{"compound": "monoclinic Fe-Co-Pt-Ni compound FeCo2Pt5Ni2", "space_group": "P2/m, No. 10", "method": "HSE06 hybrid DFT", "magnetic moment per atom [μB/atom]": 1.23}
{"compound": "MnFe4Al3", "space_group": "P4/mmm", "system": "-2% uniaxial strain along [001]", "method": "HISS", "remark": "doubtful: it relaxed to a cell whose proportions differ from the given one's by over 8%", "magnetic moment per atom [μB/atom]": 1.91}
{"compound": "TiMn2Te6", "space_group": "P-3m1", "method": "mBEEF", "magnetic moment per atom [μB/atom]": 0.70}
{"compound": "rhombohedral Ba2SrRuS6 (barium strontium ruthenium sulfide)", "space_group": "R-3, No. 148", "method": "DFT (PBEsol)", "magnetic moment per atom [μB/atom]": 0.28}
{"compound": "tetragonal MgRuO4 (magnesium ruthenium oxide)", "space_group": "I41/amd, No. 141", "method": "DFT-LDA", "magnetic moment per atom [μB/atom]": 0.00}
{"compound": "TaVSn2Se8", "space_group": "P-1", "method": "r2SCAN+rVV10", "magnetic moment per atom [μB/atom]": 0.15}
{"compound": "tetragonal Ba2YFe3O8 (barium yttrium iron oxide)", "space_group": "P4/mmm, No. 123", "system": "-2.25% biaxial strain in the (100) plane", "method": "HSE06 hybrid DFT", "magnetic moment per atom [μB/atom]": 1.07}
{"compound": "triclinic C10H14FeN4O12", "space_group": "P-1, No. 2", "system": "at 4 GPa", "method": "DFT-LDA", "magnetic moment per atom [μB/atom]": 0.10}
{"compound": "tetragonal Ti-Nb-Cu-Al compound Ti2NbCu6Al3", "space_group": "P4/mmm, No. 123", "system": "-0.5% biaxial strain in the (001) plane", "method": "r2SCAN meta-GGA", "magnetic moment per atom [μB/atom]": 0.15}
{"compound": "Heusler NbCo2Al", "system": "-0.5% uniaxial strain along [001]", "method": "DFT (PBEsol)", "magnetic moment per atom [μB/atom]": 0.50, "experiment": "unstrained NbCo2Al (L2_1, Fm-3m): saturation moment per atom 0.338 μB"}
{"compound": "orthorhombic TaNb2Cr2N5 (tantalum niobium chromium nitride)", "space_group": "Imm2, No. 44", "system": "at 5 GPa", "method": "DFT (PBEsol)", "magnetic moment per atom [μB/atom]": 0.45}
{"compound": "tetragonal Ta-Ru-Co compound Ta2RuCo", "space_group": "P4/mmm, No. 123", "system": "at 8 GPa", "method": "WC", "magnetic moment per atom [μB/atom]": 0.00}
{"compound": "hexagonal Hf-Co compound HfCo7", "space_group": "P-6m2, No. 187", "method": "DFT (PBEsol)", "magnetic moment per atom [μB/atom]": 1.07, "experiment": "HfCo7 (hexagonal): saturation moment per atom 0.997 μB"}
{"compound": "hexagonal Co-Pt-Fe compound CoPtFe6", "space_group": "P-6m2, No. 187", "method": "HSE06 hybrid DFT", "remark": "not the ground state", "magnetic moment per atom [μB/atom]": 2.56}
{"compound": "TaMoCo3Al3", "space_group": "Pmm2", "method": "r2SCAN meta-GGA", "magnetic moment per atom [μB/atom]": 0.56}
{"compound": "tetragonal Fe-Ir-Cu compound FeIr6Cu", "space_group": "P4/mmm, No. 123", "system": "-1.2% uniaxial strain along [110]", "method": "rVV10", "magnetic moment per atom [μB/atom]": 0.37}
{"compound": "tetragonal Hf-Cr-Fe compound Hf4CrFe3", "space_group": "P4/mmm, No. 123", "method": "r2SCAN-L", "magnetic moment per atom [μB/atom]": 0.18}
{"compound": "cubic Ba2CoUO6 (barium cobalt uranium oxide)", "space_group": "Fm-3m, No. 225", "method": "optB88-vdW+U", "magnetic moment per atom [μB/atom]": 0.30}
{"compound": "tetragonal Mn-Au-Mg compound MnAu4Mg3", "space_group": "I4/mmm, No. 139", "method": "PBEsol+SOC", "magnetic moment per atom [μB/atom]": 0.50}
{"compound": "CuNi5Zn2", "space_group": "I4/mmm", "system": "on the lattice of CuNi5Al2", "method": "DFT-LDA", "magnetic moment per atom [μB/atom]": 0.00}
{"compound": "tetragonal Ba2OsAs2 (barium osmium arsenide)", "space_group": "I4/mmm, No. 139", "method": "EV93", "magnetic moment per atom [μB/atom]": 0.05}
{"compound": "tetragonal Cr-Rh-In compound CrRh2In", "space_group": "I4/mmm, No. 139", "method": "HSE06 hybrid DFT", "magnetic moment per atom [μB/atom]": 0.00}
{"compound": "cubic BeFe2Si (beryllium iron silicide)", "space_group": "Fm-3m, No. 225", "method": "r2SCAN meta-GGA", "magnetic moment per atom [μB/atom]": 0.33}
{"compound": "cubic ReRu2Sb (rhenium ruthenium antimonide)", "space_group": "Fm-3m, No. 225", "system": "on the lattice of MnRu2Sb", "method": "DFT (PBEsol)", "magnetic moment per atom [μB/atom]": 0.62}